Computed values

A (10-11)-oriented surface of niobium cobalt germanide (NbCo₆Ge₆) in P6/mmm (7.5 Å thick film) was studied in GGA-PBEsol, where its electron work function equals 4.90 eV.

Within PBE+D4, a slab model of the (11-20) surface of AuCd intermetallic (~8 Å thick) is found to have an electron work function of 4.33 eV.